DFT results

compound & case & theory & remark & initial-state ΔBE(O 1s) vs. the O mean in the defect-free film [eV] & change in the atom's initial-state O 1s binding energy on introducing the defect [eV] \\
\hline
amorphous In-Ga-Zn oxide (In:Ga:Zn = 2:1:2) & O atom (bonded to 2 Ga and 1 Zn; 3.11 Å from the defect) at an O vacancy (charge 0; the missing O was bonded to 1 In, 1 Ga and 1 Zn; nearest metals Zn at 1.7 Å, In at 1.8 Å, Ga at 2.4 Å, Zn at 2.9 Å and In at 3.2 Å) & r²SCAN & not checked against measurements; a learned potential made the glass; with the core hole its sign may differ & -0.01 & 0.08 \\
InGaZnO$_{4}$ in a low-density amorphous state at 5.53 g/cm³ & O atom (bonded to 2 In, 1 Ga and 1 Zn; 3.16 Å from the defect) at an O vacancy holding two H (charge 0; as two H on metals; the missing O was bonded to 2 In and 2 Zn; nearest metals In at 2.0 Å, Zn at 2.2 Å, In at 2.3 Å, Zn at 2.5 Å and Zn at 3.5 Å) & r²SCAN & not checked against measurements; a learned potential made the glass; with the core hole its sign may differ & 0.74 & -0.12 \\
amorphous indium gallium zinc oxide with an atomic ratio of In:Ga:Zn = 2:1:3 & O atom (bonded to 1 In and 3 Zn; 3.91 Å from the defect) at an O vacancy holding one H (charge +1; as H on metal; the missing O was bonded to 1 In, 2 Ga and 1 Zn; nearest metals Ga at 1.8 Å, Zn at 2.0 Å, Ga at 2.3 Å, In at 2.6 Å and In at 3.3 Å) & r²SCAN & not checked against measurements; a learned potential made the glass; without the cell's charged background, about 0.2 eV higher per unit of positive charge; with the core hole its sign may differ & -0.37 & 0.08 \\
amorphous indium gallium zinc oxide with an atomic ratio of In:Ga:Zn = 1:3:2 & O atom (bonded to 1 In, 2 Ga and 1 Zn; 2.60 Å from the defect) at an O vacancy (charge +2; the missing O was bonded to 1 In, 1 Ga and 1 Zn; nearest metals Zn at 1.7 Å, Ga at 2.0 Å, In at 2.3 Å, Ga at 2.6 Å and Ga at 2.8 Å) & r²SCAN & not checked against measurements; a learned potential made the glass; without the cell's charged background, about 0.2 eV higher per unit of positive charge; with the core hole its sign may differ & 0.84 & 0.84 \\
amorphous indium gallium zinc oxide with an atomic ratio of In:Ga:Zn = 4:2:3 & O atom (bonded to 3 In; 2.93 Å from the defect) at an O vacancy holding one H (charge +1; as H on metal; the missing O was bonded to 3 In and 1 Zn; nearest metals In at 2.1 Å, In at 2.3 Å, Zn at 2.4 Å, In at 2.7 Å and Zn at 3.1 Å) & r²SCAN & not checked against measurements; a learned potential made the glass; without the cell's charged background, about 0.2 eV higher per unit of positive charge; with the core hole its sign may differ & -0.15 & 0.01 \\
a-In-Ga-O (cation ratio In:Ga = 1:1) & O atom (bonded to 1 In and 2 Ga; 3.62 Å from the defect) at an O vacancy holding one H (charge +1; as H on metal; the missing O was bonded to 1 In and 2 Ga; nearest metals Ga at 1.8 Å, In at 2.0 Å, Ga at 2.7 Å, Ga at 3.0 Å and In at 3.2 Å) & r²SCAN & not checked against measurements; a learned potential made the glass; without the cell's charged background, about 0.2 eV higher per unit of positive charge; with the core hole its sign may differ & 0.09 & 0.00 \\
a-In-Zn-O (cation ratio In:Zn = 2:1) & O atom (bonded to 2 In and 1 Zn; to 3 In and 1 Zn without the defect; 1.66 Å from the defect) at interstitial H (charge -1; as a hydroxyl; nearest metals In at 2.5 Å, Zn at 2.6 Å, In at 2.7 Å, In at 2.9 Å and In at 2.9 Å) & r²SCAN & not checked against measurements; a learned potential made the glass; it may ionize in a larger cell; metals trap two of the electrons, and in HSE06 such forms are almost never as stable as charge +1; includes a lasting rearrangement of the glass; without the cell's charged background, about 0.2 eV higher per unit of positive charge; with the core hole its sign may differ & 0.05 & -0.73 \\
a-Ga-Zn-O (cation ratio Ga:Zn = 1:5) & O atom (bonded to 4 Zn; 2.77 Å from the defect) at an O vacancy holding one H (charge -1; as H on metal; the missing O was bonded to 1 Ga and 3 Zn; nearest metals Zn at 1.4 Å, Zn at 1.9 Å, Zn at 2.0 Å, Ga at 2.3 Å and Zn at 3.3 Å) & r²SCAN & not checked against measurements; a learned potential made the glass; it may ionize in a larger cell; metals trap two of the electrons, and in HSE06 such forms are almost never as stable as charge +1; without the cell's charged background, about 0.2 eV higher per unit of positive charge; with the core hole its sign may differ & -0.02 & 0.02 \\
amorphous indium gallium zinc oxide with an atomic ratio of In:Ga:Zn = 3:1:2 & O atom (bonded to 3 In; to 2 In and 1 Zn without the defect; 2.57 Å from the defect) at interstitial H (charge -1; as H on metal; nearest metals Zn at 1.6 Å, In at 2.1 Å, Zn at 2.6 Å, Zn at 2.7 Å and Zn at 3.1 Å) & r²SCAN & not checked against measurements; a learned potential made the glass; usually not the lowest form at this charge; without the cell's charged background, about 0.2 eV higher per unit of positive charge; with the core hole its sign may differ & -0.57 & -0.69 \\
amorphous-phase Ga$_{2}$O$_{3}$ & O atom (bonded to 3 Ga; 3.53 Å from the defect) at interstitial H (charge -1; as a hydroxyl; nearest metals Ga at 2.4 Å, Ga at 2.7 Å, Ga at 2.8 Å, Ga at 2.9 Å and Ga at 3.1 Å) & r²SCAN & not checked against measurements; a learned potential made the glass; metals trap two of the electrons, and in HSE06 such forms are almost never as stable as charge +1; without the cell's charged background, about 0.2 eV higher per unit of positive charge; with the core hole its sign may differ & -0.20 & -0.23 \\
a-In-Zn-O (cation ratio In:Zn = 1:3) & O atom (bonded to 2 In and 2 Zn; 2.93 Å from the defect) at an O vacancy holding one H (charge +1; as H on metal; the missing O was bonded to 3 In and 1 Zn; nearest metals Zn at 2.0 Å, In at 2.1 Å, In at 2.2 Å, In at 2.7 Å and Zn at 2.8 Å) & r²SCAN & not checked against measurements; a learned potential made the glass; without the cell's charged background, about 0.2 eV higher per unit of positive charge; with the core hole its sign may differ & 0.28 & -0.17 \\
amorphous indium gallium zinc oxide with an atomic ratio of In:Ga:Zn = 1:2:1 & O atom (bonded to 1 In, 2 Ga and 1 Zn; 3.19 Å from the defect) at an O vacancy holding one H (charge +1; as H on metal; the missing O was bonded to 1 Ga and 3 Zn; nearest metals Zn at 1.7 Å, Zn at 1.9 Å, Zn at 2.1 Å, Ga at 2.7 Å and In at 3.5 Å) & r²SCAN & not checked against measurements; a learned potential made the glass; without the cell's charged background, about 0.2 eV higher per unit of positive charge; with the core hole its sign may differ & 0.22 & 0.11 \\